Simulation summary

Within RPBE//rev-vdW-DF2, RuOF4(a) → RuOF3(a) + F(a) on the Ru(0001) surface with a preadsorbed oxygen density of 9.8 atoms/nm² (1.02 nm² surface supercell) (remark: the barrier may be too high, as the path starts above the reactants' lowest state; the layer rearranges into a higher form than its reference, and a lower one may exist; the path may rise further; only an estimate, as no saddle converged) is found to have an energy of the transition state relative to the gas-phase reactant of 0.71 eV. Within DD-r²SCAN + one-dimensional multiphonon theory with HSE06 coupling, Pt_{Si} in 3C-silicon carbide (F-43m) (spin magnetic moments of 0 and 1 μB in charge states +2 and +1, respectively) (remark: the same atoms are lower as another defect; the carrier changes its orbital on the way; from an extrapolated curve; other routes probably dominate; such values missed their lab check badly, and real capture can be far faster) is found to have a direct multiphonon capture cross-section at 300 K (electron capture at charge +2) of 1.1e-22 cm².